| Formula | System | Theory | Result |
|---|---|---|---|
| [Mo(OH)3(H2O)3]+ in aqueous media | distorted octahedral, triplet | ωB97M-V/SMD//B3LYP-D4 with no outer waters | IAO-derived charge on the molybdenum atom 1.73 e; mean IAO partial charge on the H₂O ligands 0.19 e; IAO group charge averaged over the hydroxide ligands -0.44 e; most positive IAO partial charge among the hydrogen atoms 0.448 e; unpaired spin population on the Mo atom 1.89 |
| [MoF(OH)(H2O)4]+ in aqueous media | octahedral, S = 3/2 | ωB97M-V/SMD//B3LYP-D4 with no outer waters | IAO-derived charge on the molybdenum atom 1.51 e; IAO atomic charge of the fluorine ligand -0.67 e; mean IAO partial charge on the H₂O ligands 0.18 e; OH ligand charge (IAO) -0.57 e; most positive IAO partial charge among the hydrogen atoms 0.444 e; unpaired spin population on the Mo atom 2.80 |
| aqueous [MoO3(C2H3O2)2(H2O)]²⁻ | distorted octahedral, singlet, ligand bound by 2 carboxyl O; ligand, in any protonation state: acetate | ωB97M-V/SMD//B3LYP-D4 with no outer waters | IAO-derived charge on the molybdenum atom 1.79 e; mean intrinsic atomic orbital charge per acetate ligand -0.69 e; ⟨q_IAO(O_oxo)⟩ -0.79 e; net IAO charge on the coordinated water molecule -0.05 e; most positive IAO partial charge among the hydrogen atoms 0.377 e |
| aqueous species MoO2(PO4)(OH)(H2O)²⁻ | distorted octahedral, singlet, ligand bound by 2 phosphoryl O; ligand, in any protonation state: phosphate | ωB97M-V/SMD//B3LYP-D4 with no outer waters | IAO-derived charge on the molybdenum atom 1.86 e; partial charge of the coordinated PO4 group in the intrinsic atomic orbital basis -2.14 e; OH ligand charge (IAO) -0.42 e; ⟨q_IAO(O_oxo)⟩ -0.66 e; net IAO charge on the coordinated water molecule 0.02 e; most positive IAO partial charge among the hydrogen atoms 0.414 e |